crystal	space group	system	functional	remark	result
a-InGaZnO$_{4}$ (low density, 5.53 g/cc)	-	O atom (bonded to 4 In; 3.77 Å from the defect) at an O vacancy (charge +2; the missing O was bonded to 1 In, 2 Ga and 1 Zn; nearest metals Ga at 2.1 Å, Ga at 2.2 Å, In at 2.5 Å, Zn at 2.8 Å and Ga at 3.7 Å)	r2SCAN	such values missed their lab check; a learned potential made the glass	quadrupole coupling C_Q of ¹⁷O -1.05 MHz; field-gradient asymmetry η 0.59
quartz (SiO$_{2}$)	P3$_{2}$21	S$_\text{O}$, charge +1, spin 1/2, about C1 symmetry, nucleus: O with 2 Si at 1.62 Å, 3.11 Å from the atom with the most spin	HSE06	-	net p spin on the atom (in its PAW sphere) 0.016 electrons
clean (111) surface of rhodium	-	Cl atom (bonded to Si; one of 2 alike) of intact adsorbed Si2Cl6, at a coverage of 1.01/nm²	r²SCAN ΔSCF on r²SCAN+rVV10 geometries	not checked against measurements; at best metastable, as a reacted form is lower	initial-state part of the Cl 2p3/2 shift (relative to Cl bonded to Si in gaseous Si2Cl6, after adding the adsorbate-free surface's work function) 0.50 eV
OH/NH-covered β-Si$_{3}$N$_{4}$(0001), with 6.0 OH nm⁻² and 6.0 NH nm⁻²	-	dichlorobis(cyclopentadienyl)hafnium adsorbed, 1.50 nm² surface unit cell	transition-state theory on optB88-vdW//r²SCAN+rVV10	not checked against measurements; the slab has a lower form	Arrhenius activation energy of molecular desorption (250 °C) 0.78 eV; log10 of the rate constant of molecular desorption in s⁻¹ (150 °C) 8.5; log10 of the rate constant of molecular desorption in s⁻¹ (250 °C) 10.3; log10 of the rate constant of molecular desorption in s⁻¹ (350 °C) 11.5; log10 of the rate constant of molecular desorption in s⁻¹ (450 °C) 12.3
SiO$_{2}$ on the polar planes of SiC (4H polytype, model 3)	-	C atom (bonded to 1 F at 1.43 Å and 3 Si at 1.88 to 1.90 Å; bonded to the added F; 0.8 Å into the 4H-SiC from the interface at the C face (000-1) of 4H-SiC) at a C dangling bond (backed by three Si) with added F (charge -2; 0.1 Å into the 4H-SiC from the interface at the C face (000-1) of 4H-SiC) in a stack	HSE06	one small model of the interface	intrinsic-atomic-orbital (IAO) charge of C (ground state) -0.50 e
amorphous Al2O3 with 7.2 OH per nm²	-	reaction O-H* + MoO2Cl2 → O-MoO2Cl* + HCl at a full inhibitor layer of hexanethiol (bound by HexSH + OH* → C6H13S* + H2O; 4.5 per nm²), less one molecule per cell,, 1.11 nm² cell	r²SCAN+rVV10	not checked against measurements; from a constrained structure, not a true saddle; one patch of a glass that a learned potential made; the slab has a lower form	transition-state energy (relative to the separated reactants) 0.32 eV; activation barrier (from the adsorbed state) 0.87 eV
gaseous InI	-	name: indium monoiodide	PBE0-D3(BJ)//ωB97X-D3(BJ)	not checked against measurements	vertical ionization energy 8.66 eV; adiabatic electron affinity 0.72 eV
zinc blende Al$_{0.67}$Sc$_{0.33}$N co-doped with 8.33% Mg and 8.33% Ti on the cation sites	-	cell and ions relaxed to zero stress, single Al$_{24}$Sc$_{16}$Ti$_{4}$Mg$_{4}$N$_{48}$ SQS cell	r²SCAN+rVV10	-	effective coordination number of Al 4.0; mean bond length of Al 1.914 Å; effective coordination number of Sc 3.9; mean bond length of Sc 2.073 Å; effective coordination number of Mg 4.0; mean bond length of Mg 2.081 Å